Q: What does RPBE on r²SCAN geometries give for Ta on Ti's site in amorphous Ti38B25N37 (mean over sites) (remark: not checked against measurements; a learned potential made the glass; sites were chosen for an easy hop of the host's atom)?
A: The dopant–vacancy pair binding energy, adjacent Ti vacancy, positive if attractive is 0.08 eV, the hopping barrier to a neighbouring vacant Ti site is 1.69 eV and the ΔE_a vs Ti self-diffusion, vacancy hop (barrier difference − binding) is 0.44 eV.